First-principles data

[PBEsol on HSE06 geometries] 4H-silicon carbide (P6₃mc, #186), Ti on the Si site paired with Be on the Si site, 4H polytype, charge 0, spin 1, on the hexagonal site of Si and the quasi-cubic site of Si, about Cs symmetry, nucleus: C with 1 Be at 1.79 Å and 3 Si at 1.87 to 1.88 Å, 3.16 Å from the atom with the most spin: isotropic HFCC for ¹³C = 3.81 MHz, ¹³C anisotropic hyperfine parameter b (A∥ = a + 2b) = 3.05 MHz, Voronoi spin population of the atom = 0.079 electrons